Calculated properties

## CdHgZn6Se8 in Cm, no. 8
PBEsol results
hole effective mass m_h* harmonically averaged over directions: 0.208 m_0

## Sc14HfTi in Amm2, no. 38, neutral interstitial titanium (Ti(i)), supercell of 32 atoms
WC results
N(E) within ~0.4 eV of E_F: 1.514 states/eV per atom

## VMnFeGa in F-43m, (110) surface, 8.0 Å film
r2SCAN results
remark: doubtful
vacuum work function: 4.50 eV

## Pd12CuSb3 in P4/mmm, neutral Pd vacancy (site 5 of 5), 32-atom cell, from the pure elements
r2SCAN results
formation energy E_f: 0.74 eV

## Hf3MnIr2 in P4/mmm, no. 123, (110) surface, d_slab = 4.6 Å
PBEsol+SOC results
remark: doubtful: it includes the strain energy of another functional's geometry
E_surf: 2.01 J/m2

## Ba12AlZn2 in I4/m, no. 87
PET-OMAD-S (machine-learned potential) results
incompressibility: 10 GPa

## Ag5Cu in Cm, no. 8
r2SCAN results
formation energy: 0.06 eV/atom

## Ca3Mg3In2Ga, (10-10) slab, approximately 14 Å thick, indexed in the unit cell of the ordered structure
r2SCAN results
calculated band-gap energy: 0.00 eV

## GeS (germanium(II) sulfide), nitrogen-for-sulfur substitution (NS) in a sheet, N doping level: 6.25%
r2SCAN results
remark: doubtful: a missing or small moment may come from starting with too little spin, or none
vacuum work function: 6.10 eV

## NiAuSnBi in P3m1, no. 156, (11-20) surface, d_slab = 8.4 Å
MACE-MPA-0 (machine-learned potential) results
E_surf: 0.63 J/m2

## Cu2CdGeS2Se2 in C2, Ga substituting for Cd, 1 in 4
HSE06 results
calculated max. energy gap near E_F: 0.726 eV
calculated gap between the highest occupied and lowest unoccupied levels: 0.000 eV

## anti-CdI2-type ditantalum carbide
rev-vdW-DF2 results
N(E) within ~0.4 eV of E_F: 0.264 states/eV per atom

## Fe7Ir in I4/mmm, no. 139, (100) surface, d_slab = 6.0 Å
r2SCAN results
net magnetic moment μ: 2.65 Bohr magnetons per atom

## Zr2CuAs4 in P-4m2, no. 115
HISS results
N(E) within ~0.4 eV of E_F: 0.170 states/eV per atom

## L12 CrPt3 in Pm-3m, Au substituting for Cr, 25% Au
r2SCAN results
N(E) within ~0.4 eV of E_F: 1.113 states/eV per atom
spin polarization ratio near the Fermi energy: 38.39 %
cell spin magnetic moment: 8.517 μ_B
largest on-site spin moment: 3.120 μ_B

## Sr5Au4Ge in P4/mmm
MACE-MPA-0 (machine-learned potential) results
V/N: 28.7 Å3/atom

## Pt3Ni5GeSi3 in Pm, no. 6, neutral germanium-on-silicon antisite (GeSi) (next to 6 Ni and 3 Pt), supercell of 24 atoms
r2SCAN+rVV10 results
N(E) within ~0.4 eV of E_F: 0.226 states/eV per atom

## MgSc3In2 in P4/mmm, (110) surface, 10.0 Å film
LDA results
N(E) within ~0.2 eV of E_F: 1.161 states/eV per atom

## Y4RuCu3 in P4/mmm, no. 123, (110) surface, d_slab = 7.2 Å
HSE06 results
remark: doubtful: it includes the strain energy of another functional's geometry
E_surf: 1.27 J/m2

## Sn2Se3 in Pnma, (010) surface, 4.0 Å film
HSE03 results
electron affinity: 3.54 eV

## CuBSSe in I212121, no. 24, gallium-for-boron substitution (GaB), site fraction 1/10
r2SCAN+rVV10 results
ΔE_sub: -0.80 eV

## Y2Sc3GaN6 in C2/m, no. 12, (100) surface, d_slab = 20.6 Å
SCAN results
IP: 3.15 eV

## Nb3MoAl4 in I4mm, no. 107
r2SCAN+SOC results
formation energy: -0.20 eV/atom

## ZnSiO3 (zinc metasilicate) in Ibam, no. 72, lead-for-zinc substitution (PbZn), site fraction 1/8
vdW-DF3-opt1 results
calculated max. energy gap near E_F: 3.266 eV
calculated gap between the highest occupied and lowest unoccupied levels: 3.266 eV

## Pt3Cu2 in P-3m1, no. 164
r2SCAN results
N(E) within ~0.2 eV of E_F: 0.730 states/eV per atom

## Pd8AgZn2, (010) slab, around 10 Å in thickness, indices relative to the ordered structure's axes, outermost Pd exchanged for Ni
HSE06 results
calculated band-gap energy: 0.00 eV

## HfSi2 (hafnium disilicide), (0001) slab, thickness ~11 Å, V replacing the outermost Hf atoms
r2SCAN results
net magnetic moment μ: 0.22 Bohr magnetons per atom

## Al2GaPAs2 in Imm2, no. 44, (010) surface, d_slab = 11.9 Å
LDA results
IP: 5.44 eV

## K2NiF4-type calcium orthosilicate, selenium-for-oxygen substitution (SeO) (next to 2 Si), site fraction 1/20
HSE06 results
lattice parameter a: 3.743 angstrom
c-axis length: 11.47 angstrom
mean dopant–neighbour distance over the 2 closest atoms: 2.319 angstrom
change in average atomic volume: 8.677 %

## Nb5In2 in C2/m
PBEsol results
V/N: 18.5 Å3/atom

## Au12CuIn3 in P4/mmm, Sn substituting for In (site 1 of 2), 1 in 6
PET-OMAD-S (machine-learned potential) results
ΔE_sub: 0.28 eV

## orthorhombic CuGeO3 in Pmma
LDA results
net magnetic moment μ: 0.09 Bohr magnetons per atom